First-principles data

r²SCAN+rVV10 predicts that the band of the O-H stretch of weakly hydrogen-bonded OH bonded to Al (one mode per cell) at the reacting site after the step O-H* + HfCl4 → O-HfCl3* + HCl on AlN(10-10), with one OH on each top Al and one H on each top N (0.9 nm² cell) (remark: the product may have lower forms) has a vibrational frequency in the harmonic approximation of 3827 1/cm and a harmonic frequency with H replaced by D of 2787 1/cm.

DFT-PBEsol gives the band of the symmetric Mo-O stretch of O bonded to Mo and Y (one mode per cell) at the reacting site after the step O-H* + MoO2Cl2 → O-MoO2Cl* + HCl on hydroxylated bixbyite Y2O3(111), with 3.1 bridging OH per nm² (1.9 nm² cell) (remark: such values missed their lab check in r2SCAN+rVV10; the product may have lower forms) a vibrational frequency in the harmonic approximation of 954 1/cm.

rev-vdW-DF2 predicts that the band of the rock of CH3 bonded to O (4 modes per cell) at the reacting site after the step O-Hf(OMe)3* → O-HfH(OMe)2* + H2C=O (earlier: Hf(OMe)4 monomer binds at O-H and loses OMe as MeOH) on Q³ α-cristobalite SiO₂(101) surface (4.9 SiOH nm⁻²) (computational cell 1.6 nm² in area) (remark: such values missed their lab check in r2SCAN+rVV10; the product may have lower forms) has a harmonic band position averaged over modes with intensities as weights of 1139 1/cm.

DFT-PBEsol gives the band of the Ge-H stretch of GeH bonded to three Ge (one mode per cell) beside the reacting site before the step PH3(g) → PH2* + H* (at two bonded surface atoms (bare Ge and bare Ge)) on otherwise H-covered Ge(110) (1.4 nm² cell) a vibrational frequency in the harmonic approximation of 1958 1/cm.